Computed values

With r2SCAN+rVV10, we obtain for an unsupported 8-cation-layer HfO₂ (011) slab cleaved from the antipolar Pbca phase (indices in the a, b, c = 10.0, 5.2, 5.0 Å setting, adsorbate-free) (remark: not checked against measurements) a ⟨dM–O⟩ for surface μ_2-O of 2.00 Å, a mean net Bader charge of surface O coordinated to 2 metal atoms of -1.26 e, a ⟨dM–O⟩ for surface μ_3-O of 2.13 Å and a mean net Bader charge of surface O coordinated to 3 metal atoms of -1.32 e.

Calculations on an unsupported (001) nanosheet comprising 4 cationic layers of t-ZrO₂ (P42/nmc) (indices in the a, b, c = 3.6, 3.6, 5.2 Å setting, adsorbate-free) with r2SCAN+rVV10 (remark: not checked against measurements) yield a ⟨dM–O⟩ for surface μ_2-O of 2.03 Å, a mean net Bader charge of surface O coordinated to 2 metal atoms of -1.27 e, a ⟨dM–O⟩ for surface μ_4-O of 2.26 Å and a mean net Bader charge of surface O coordinated to 4 metal atoms of -1.34 e.

With r2SCAN+rVV10, we obtain for an unsupported (110) nanosheet comprising 6 cationic layers of t-Hf₀.₅Zr₀.₅O₂ (P42/nmc) (indexed on a 3.6 × 3.6 × 5.2 Å cell, Hf and Zr in alternate planes, at +1.5% biaxial strain, bare, held to its symmetry) (remark: not checked against measurements; keeps its phase only while its symmetry is held) a ⟨dM–O⟩ for surface μ_2-O of 2.06 Å, a mean net Bader charge of surface O coordinated to 2 metal atoms of -1.27 e, a ⟨dM–O⟩ for surface μ_4-O of 2.26 Å and a mean net Bader charge of surface O coordinated to 4 metal atoms of -1.35 e.